First-principles data

The (100) surface of Cu2SiS3 (Imm2) (10.9 Å film) was studied in DFT (LDA), where its E_vac − E_VBM equals 5.53 eV.